Task: estimate the PBEsol (partly with r2SCAN force constants) + T-matrix and Boltzmann transport result for a vanadium-on-magnesium substitution in B1 magnesia (charge q = 0, 2S = 3) (remark: the same calculation in r2SCAN missed its lab check; leaves out scattering by the defect's spin or reorientation).
Answer: defect concentration for a 10% reduction in lattice thermal conductivity at 300 K 9.8e+19 cm^-3